Calculated properties

pristine AlN(10$\bar{1}$0), ordered monolayer of the thiol C6HF5S (R-SH → RS* + H*, R = pentafluorophenyl, H* on a surface anion) / r2SCAN+rVV10 on rev-vdW-DF2 geometries (remark: this kind of calculation missed its lab check) / SAM packing density with the lowest energy per adsorbate (2.59 vs 3.24 vs 4.32) 3.24 molecules/nm²
bare Ta(110), ordered monolayer of the phosphonic acid C2H7O3P (R-PO(OH)2 → RPO3H* + ½ H2, R = ethyl), 3.72 molecules per nm², 2 per cell / rev-vdW-DF2 / ⟨N$_{bonds}$⟩ (molecule–surface) 3.5 per molecule / average O–Ta bond length (molecule–surface) 2.31 Å
Mo-site Nb next to a S-site P in an unsupported 2H-MoS$_2$ monolayer / r2SCAN+rVV10 (remark: a lower bound, as the guest's own compounds aren't counted; not checked against measurements) / formation energy when neutral (Mo-rich, with Nb from bcc Nb and P from black P) 0.33 eV / formation energy when neutral (S-rich, with Nb from bcc Nb and P from black P) -1.06 eV
NH$_2$NH(ad) on an Ir(211) slab preloaded with 1.6 acac ligands per nm², 1.82 nm² cell, acac: acetylacetonate / RPBE//rev-vdW-DF2 (remark: the same calculation in rev-vdW-DF2 missed its lab check on clean surfaces; the layer rearranges into a higher form than its reference, and a lower one may exist; the layer has a lower arrangement that the search missed; the search may have missed a lower arrangement of the layer) / energy of formation from NH$_3$(g) and H$_2$(g) 0.79 eV
gaseous PtCp2, name: bis(cyclopentadienyl)platinum / binary-encounter-Bethe (BEB) theory on Hartree-Fock orbitals with an ωB97M-V threshold (remark: not checked against measurements) / total electron-impact ionization cross section at 8 eV 0.322 Å² / total electron-impact ionization cross section at 10 eV 1.48 Å² / total electron-impact ionization cross section at 12 eV 3.03 Å² / total electron-impact ionization cross section at 15 eV 5.89 Å² / total electron-impact ionization cross section at 20 eV 11.6 Å² / total electron-impact ionization cross section at 30 eV 20.0 Å²
polar orthorhombic hafnium oxide [Pca2$_1$], Zr atom occupying a Hf lattice site, total magnetic moment 0 μB for q = 0 and 1 μB for q = -1 / HSE06 (remark: the host itself traps this carrier about as well) / acceptor ionization energy (0/1−) 5.68 eV / (0/1−) level's depth below the conduction band minimum 0.41 eV
SiHCl$_2$–H bond-breaking step SiH$_2$Cl$_2$* → SiHCl$_2$* + H* on Si-terminated CoSi$_2$(111) with 0.7 iPr-dad nm⁻² preadsorbed, 1.49 nm² cell, iPr-dad: 1,4-diisopropyl-1,4-diazabutadiene / RPBE//rev-vdW-DF2 (remark: the saddle is mainly another motion than the bond's breaking; the clean surface's cell may differ in width; the clean surface's value is doubtful) / change in transition-state energy from the clean surface, with both energies relative to the gas 0.11 eV
wet-etch step in which aqueous NH$_2$OH, reacting through its O, breaks the Si-O bond of SiF$_3$-OSiH$_3$ (cluster model for SiO$_2$), associative attack at 1 molar etchant, with 3 more water molecules included explicitly / PBE0-D3(BJ)/SMD//B3LYP-D4 (remark: this method missed its lab check; in ωB97M-V/SMD it lies below a neighboring minimum, so is no barrier from that side) / G$_{rel}$ of the 4th TS (2 hydrogen transfers, 25 °C, zero at separated reactants) 19.3 kJ mol⁻¹ / Gibbs free energy of TS5 (H transfer) relative to the separated reactants at 25 °C 18.1 kJ mol⁻¹